Calculated properties

Within HSE06, as a correction to r2SCAN, a (201̄)-oriented surface of La₄O₉Y₂ in #12 is found to have an ionization potential from the HSE06 hybrid functional of 6.65 eV and an E_vac − EC (HSE06) of 1.67 eV.
Within HSE06, as a correction to r2SCAN+rVV10, the (0001) surface of ReSb5O12(SO4)4 in R3 (remark: from the mean of two unlike faces) is found to have an ionization potential from the HSE06 hybrid functional of 10.54 eV and a depth of the HSE06 conduction band edge below the vacuum level at the most stable surface of 7.64 eV.
Within HSE06, as a correction to r2SCAN+rVV10, a (100)-oriented surface of As₄Cs₆Mg₅S₂ in #72 is found to have an ionization potential from the HSE06 hybrid functional of 2.02 eV and a depth of the HSE06 conduction band edge below the vacuum level at the most stable surface of -0.35 eV.
Within HSE06, as a correction to r2SCAN+rVV10, a (010)-oriented surface of Cr₃O₁₂Sc₂ in #42 is found to have an ionization potential from the HSE06 hybrid functional of 9.76 eV and a depth of the HSE06 conduction band edge below the vacuum level at the most stable surface of 6.87 eV.
A (110)-oriented surface of AlO₄W in #12 (against: TiO2) was studied in HSE06, as a correction to r2SCAN+rVV10, where its ionization potential from the HSE06 hybrid functional equals 6.53 eV and its E_vac − EC (HSE06) equals 4.18 eV.
A (0001)-oriented surface of HgIO₆Sc in #163 was studied in HSE06, with the vacuum from r2SCAN+rVV10, where its ionization potential from the HSE06 hybrid functional equals 8.34 eV and its depth of the HSE06 conduction band edge below the vacuum level at the most stable surface equals 5.73 eV.
Within HSE06, as a correction to r2SCAN+rVV10, the (0001) surface of BaPb2O3 in P-3 (against: GaAs) is found to have an ionization potential from the HSE06 hybrid functional of 4.84 eV and an E_vac − EC (HSE06) of 1.88 eV.
A (001)-oriented surface of CsCuTe in #129 was studied in HSE06, as a correction to r2SCAN+rVV10, where its ionization potential from the HSE06 hybrid functional equals 1.34 eV and its depth of the HSE06 conduction band edge below the vacuum level at the most stable surface equals 0.23 eV.
Within HSE06, as a correction to r2SCAN+rVV10, the (172) surface of PbGe6O14 in C2/m is found to have an ionization potential from the HSE06 hybrid functional of 8.76 eV and a depth of the HSE06 conduction band edge below the vacuum level at the most stable surface of 6.05 eV.
Within HSE06, as a correction to r2SCAN+rVV10, the (0001) surface of Na2VCl6 in R-3 is found to have an ionization potential from the HSE06 hybrid functional of 8.47 eV and a depth of the HSE06 conduction band edge below the vacuum level at the most stable surface of 6.08 eV.
A (001)-oriented surface of GeO₆Si₂ in #5 was studied in HSE06, as a correction to r2SCAN+rVV10, where its ionization potential from the HSE06 hybrid functional equals 9.74 eV and its E_vac − EC (HSE06) equals 2.94 eV.
The (130) surface of BaCuScTe3 in Cmcm (against: TiO2) was studied in HSE06, as a correction to r2SCAN+rVV10 (remark: about 0.9 eV more on a face of like energy), where its ionization potential from the HSE06 hybrid functional equals 4.11 eV and its E_vac − EC (HSE06) equals 3.25 eV.
Within HSE06, as a correction to r2SCAN+rVV10, a (011̄2)-oriented surface of AgNaO₄Sc₂ in #164 (against: InP) is found to have an ionization potential from the HSE06 hybrid functional of 5.68 eV and an E_vac − EC (HSE06) of 1.47 eV.
Within HSE06, as a correction to r2SCAN+rVV10, a (010)-oriented surface of ClF₂Sc in #63 is found to have an ionization potential from the HSE06 hybrid functional of 9.33 eV and a depth of the HSE06 conduction band edge below the vacuum level at the most stable surface of 3.77 eV.
Within HSE06, as a correction to r2SCAN+rVV10, a (001)-oriented surface of F₂MoO₄Sn in #2 is found to have an ionization potential from the HSE06 hybrid functional of 10.60 eV and an E_vac − EC (HSE06) of 5.91 eV.
A (210)-oriented surface of cubic In₂S₄Zn (against: water) was studied in HSE06, as a correction to r2SCAN+rVV10 (remark: edges about 0.9 eV deeper on a face of like energy), where its ionization potential from the HSE06 hybrid functional equals 6.84 eV and its E_vac − EC (HSE06) equals 4.40 eV.
A (100)-oriented surface of Ge₂O₆Si in #62 (against: GaAs) was studied in HSE06, as a correction to r2SCAN+rVV10 (remark: about 0.5 eV less on a face of like energy), where its ionization potential from the HSE06 hybrid functional equals 9.79 eV and its E_vac − EC (HSE06) equals 4.36 eV.
Within HSE06, as a correction to r2SCAN+rVV10, the (10-14) surface of DyLuCu2O4 in R-3m (against: GaAs) (remark: 4f levels left out) is found to have an ionization potential from the HSE06 hybrid functional of 5.36 eV and an E_vac − EC (HSE06) of 1.40 eV.
Within HSE06, as a correction to r2SCAN+rVV10, the (110) surface of CuNbO3 in C2/m is found to have an ionization potential from the HSE06 hybrid functional of 7.09 eV and an E_vac − EC (HSE06) of 4.84 eV.
Within HSE06, as a correction to r2SCAN+rVV10, a (0001)-oriented surface of NaPrTe₂ in #166 (remark: about 1.4 eV more on a face of like energy; 4f levels left out) is found to have an ionization potential from the HSE06 hybrid functional of 3.81 eV and an E_vac − EC (HSE06) of 2.10 eV.
Within HSE06, as a correction to r2SCAN+rVV10, a (0001)-oriented surface of Cl₂Ga₄Mg₂O₂S₅ in #164 (against: water) is found to have an ionization potential from the HSE06 hybrid functional of 9.15 eV and an E_vac − EC (HSE06) of 7.46 eV.
Within HSE06, as a correction to r2SCAN, the (001) surface of (H3O)3Cd3(HCl)3I6ClF2 in Cm is found to have an ionization potential from the HSE06 hybrid functional of 6.94 eV and an E_vac − EC (HSE06) of 3.62 eV.
Within HSE06, as a correction to r2SCAN, a (112̄0)-oriented surface of AlO₃Y in #167 (against: GaAs) (remark: about 0.8 eV less on a face of like energy) is found to have an ionization potential from the HSE06 hybrid functional of 7.70 eV and an E_vac − EC (HSE06) of 0.94 eV.
Within HSE06, as a correction to r2SCAN+rVV10, a (100)-oriented surface of Cs₆Sb₂Se₇ in #4 is found to have an ionization potential from the HSE06 hybrid functional of 3.52 eV and a depth of the HSE06 conduction band edge below the vacuum level at the most stable surface of 1.29 eV.